Computed values

amorphous InGaZnO4 with 6.9 OH per nm², F atom (bonded to Mo; accepting an H bond from O; one of 4 alike) of intact adsorbed MoF6, coverage 0.86 per nm² | r2SCAN+rVV10 (remark: one small patch, and a learned potential made the glass; the surface is metastable, as it has a lower form; at best metastable, as a reacted form is lower; a bond of the surface opens) | bond distance R(F–Mo): 1.92 Å | H···A distance as acceptor A in O–H···A: 2.08 Å | height above the topmost non-hydrogen atom of the adsorbate-free surface: 0.8 Å